Simulation summary

| compound | symmetry | system | theory | remark | surface energy [J/m²] |
|---|---|---|---|---|---|
| orthorhombic ZnSnN2 | Pna21 | (210) surface | r²SCAN | may be polar | 1.69 |
| (331)-oriented DyPaO4 surface | Fd-3m | - | r²SCAN | - | 1.32 |
| (112)-oriented Bi2B3Br3 surface | I4/mcm | - | r²SCAN+rVV10 | - | 0.12 |
| (103)-oriented LaRuOsSi2 surface | P4/nmm | - | r²SCAN | - | 1.59 |
| BaScGa | P-62m | (21-31) surface | GGA-PBEsol | - | 0.63 |
| (331)-oriented zinc-blende CdTe surface | F-43m | - | r²SCAN | may be polar | 0.38 |
| V3Te2 | I4/mmm | (001) surface | r²SCAN+rVV10 | - | 0.23 |
| (201)-oriented ZnSiTeO6 surface | P42nm | - | r²SCAN | may be polar | 1.31 |